* Cu$_2$B$_2$SSe$_3$ (space group C2), substitutional Zn impurity at the Cu site, 1/8 substitution: DFT (r2SCAN) lattice parameter a 10.70 Å, lattice parameter b 5.294 Å, unit-cell edge length c 5.204 Å, average distance from the dopant site to its 4 nearest neighbors 2.405 Å, per-atom volume change ΔV/V$_0$ 0.874 %
* AuAl (space group P4/nmm), (001) surface, 15.8 Å film: WC E$_{surf}$ 1.02 J/m^2
* YLuTa2O8 (space group C2), F substituting for O (site 4 of 4), 6.25% F: DFT (r2SCAN) lattice parameter a 6.904 Å, lattice parameter b 10.92 Å, unit-cell edge length c 5.076 Å, mean nearest-neighbor distance d$_{NN}$ of the dopant site 2.097 Å, per-atom volume change ΔV/V$_0$ 0.404 %
* NbS (space group P3m1): HSE12 average DOS within approximately ±0.4 eV of the Fermi level 0.451 states/eV per atom
* Cr6InSi (space group Pm-3), neutral Si-on-In antisite, 32-atom cell: DFT (LDA) average DOS within approximately ±0.4 eV of the Fermi level 0.745 states/eV per atom
* Mg2Rh2Si (space group P4/mbm), neutral Rh vacancy, 40-atom cell: DFT (r2SCAN) maximum host-atom displacement 0.126 Å
* BaCa2P2 (space group P-3m1): HSEsol calculated largest spacing between adjacent energy levels near the Fermi level 2.138 eV, calculated energy of the lowest unoccupied state relative to the highest occupied state 2.138 eV
* ordered Mg$_2$In$_{2.5}$Ga$_{0.5}$, (001)-oriented slab, ~14 Å thick, indexed on the ordered crystal's axes: BEEF-vdW work function Φ 4.00 eV